Calculations on the (110) surface of InAl5 (P4/mmm) (4.2 Å film) with HSE06 yield a computed band-gap energy of 0.00 eV.

With LDA, we obtain for the (010) face of Cu5Sb (C2/m) (5.6 Å film) a computed band-gap energy of 0.00 eV.

Calculations on CuAgN2C2O2 (P-1) with LDA yield a computed band-gap energy of 1.65 eV.

Calculations on ordered LaAl2Sn1.5Si0.5 (Amm2) with PBEsol yield a computed band-gap energy of 0.00 eV.

With HSE06+D3(BJ), we obtain for Ga2Se5 (C2/m) a computed band-gap energy of 1.78 eV.

Calculations on the (10-11) face of Y4SeS2 (R-3m) (10.0 Å film) with r2SCAN+D3(BJ) yield a computed band-gap energy of 0.00 eV.

With LDA, we obtain for the (100) face of Zn2Ir2B (P4/mbm) (5.7 Å film) a computed band-gap energy of 0.00 eV.

With PBEsol, we obtain for In4AuRh (P4/mmm) a computed band-gap energy of 0.00 eV.